When a Ga atom (bonded to 2 C, and to N of the surface) of intact adsorbed GaEt3 on pristine β-Si3N4(0001) (0.67 nm⁻² coverage) is calculated with r2SCAN ΔSCF on r2SCAN+rVV10 geometries (remark: not checked against measurements; the surface is metastable, as it has a lower form; partly dissociated, with a bond stretched by over 18%; at best metastable, as a reacted form is lower), the Ga 2p3/2 CLS relative to gas-phase GaEt3 reference (Ga bonded to 3 C) is 0.55 eV, the initial-state part of the Ga 2p3/2 shift (relative to Ga bonded to 3 C in gaseous GaEt3) is 1.78 eV and the final-state (screening) part of the Ga 2p3/2 shift (relative to Ga bonded to 3 C in gaseous GaEt3) is -1.23 eV.
When the reaction AlH3(N(CH3)3)* → AlH2(N(CH3)3)* + H* on Mo(110) precovered with 3.6 N(CH3)2 per nm² (1.12 nm² cell) is calculated with harmonic transition-state theory on optB88-vdW//rev-vdW-DF2 (remark: the same calculation in rev-vdW-DF2 missed its lab check on clean surfaces' barriers; the layer rearranges into a higher form than its reference, and a lower one may exist; it may split as it lands; may be too fast, as any rise to the separated fragments isn't counted), the log10 of the rate constant of the forward reaction in s⁻¹ at 200 °C is 12.9, the log10 of the rate constant of the forward reaction in s⁻¹ at 300 °C is 12.9 and the log10 of the rate constant of the forward reaction in s⁻¹ at 400 °C is 13.0.
When a Zr atom (bonded to 1 H at 2.05 Å and 6 O at 2.13 to 2.40 Å; bonded to the added H; 2.5 Å into the orthorhombic Hf0.5Zr0.5O2 from the electrode's outer plane that the polarization points towards) at interstitial H (1.8 Å into the orthorhombic Hf0.5Zr0.5O2 from the electrode's outer plane that the polarization points towards) in a stack of o-Hf0.5Zr0.5O2 layer with a TiN(111) electrode on each side is calculated with r2SCAN ΔSCF (remark: atoms' shifts narrowly missed their lab check; one small model of the interface; the stack's own moments are left out; a final state screened by an electron from the metal, up to 1 eV under the poorly screened one; the oxide's binding energies are probably too high), the Zr 3d binding energy relative to gas-phase ZrF4 (solid referenced to the Fermi level, gas to the vacuum level) is -10.07 eV.
We ran optB88-vdW//rev-vdW-DF2 on the reaction CH2CC* → CHCC* + H* on Al/Ru-terminated RuAl(110) (remark: not checked against measurements) and found that its ΔE_rxn (species adsorbed separately) is -0.10 eV.